First-principles data

1. cubic Ba2CaBiO6 in Fm-3m: r2SCAN total magnetic moment per atom 0.1 μB/atom